DFT results

Crystal, Space group, Case, experiment, Functional, Result
Cu2NiSiO4, P2/m, -, -, AM05+U, cell volume per atom 9.8 Å³ per atom
rhombohedral LaAlO3, R-3c, -1.2% uniaxial strain along [1-100], "unstrained LaAlO3 (perovskite, R-3c): band gap = 5.6 eV", r2SCAN50+SOC, computed minimum vertical band gap 8.410 eV
Li2MgHgF6, R3, -, -, GGA-PBEsol, direction-averaged hole mass mh (harmonic mean) 3.564 mₑ; GH 23.76 GPa; Hill-averaged Young's modulus 62.08 GPa; elastic stiffness constant C11 101.3 GPa; elastic stiffness constant C12 44.90 GPa
Cd2Hg3SSe4, R3m, -, -, TASK, direction-averaged hole mass mh (harmonic mean) 0.135 mₑ